Computed values

According to PBEsol+DMFT, ZrNb2N in P4/nmm has a largest screened d-shell local moment in the paramagnetic phase of 0.151 μ_B, a largest instantaneous d-shell moment m_inst of 1.736 μ_B and a quasi-particle mass in units of the bare band mass of 1.100.
According to PBEsol+DMFT, Be8CoIrAl2 in P-4m2, #115 (2 + 2 superlattice) has a largest screened d-shell local moment in the paramagnetic phase of 0.000 μ_B and a largest instantaneous d-shell moment m_inst of 1.298 μ_B.
At the PBEsol+DMFT level, MnCu4ZnInGa in P4/mmm (1 + 1 superlattice) shows a largest screened d-shell local moment in the paramagnetic phase of 3.277 μ_B and a largest instantaneous d-shell moment m_inst of 3.462 μ_B.
At the PBEsol+DMFT level, SrFeCoP2 in I-4m2, #119 shows a largest screened d-shell local moment in the paramagnetic phase of 0.190 μ_B, a largest instantaneous d-shell moment m_inst of 1.705 μ_B and a quasi-particle mass in units of the bare band mass of 1.240.
At the PBEsol+DMFT level, Hf4V in C2/m, #12 shows a largest screened d-shell local moment in the paramagnetic phase of 1.842 μ_B and a largest instantaneous d-shell moment m_inst of 2.493 μ_B.
At the PBEsol+DMFT level, Nb2B3 in Cmcm, #63 shows a largest screened d-shell local moment in the paramagnetic phase of 0.067 μ_B, a largest instantaneous d-shell moment m_inst of 1.684 μ_B and a quasi-particle mass in units of the bare band mass of 1.064.
According to PBEsol+DMFT, HfMn4Zn in F-43m has a largest screened d-shell local moment in the paramagnetic phase of 0.686 μ_B, a largest instantaneous d-shell moment m_inst of 2.135 μ_B and a quasi-particle mass in units of the bare band mass of 1.811.
According to PBEsol+DMFT, SmMnGa in P4/nmm, #129 has a largest screened d-shell local moment in the paramagnetic phase of 3.017 μ_B and a largest instantaneous d-shell moment m_inst of 3.315 μ_B.